Computed values

With PBEsol, we obtain for Li2ClBr (space group P-4m2, no. 115) (at 1 gigapascals) a total (electronic + ionic) dielectric constant of 4.5.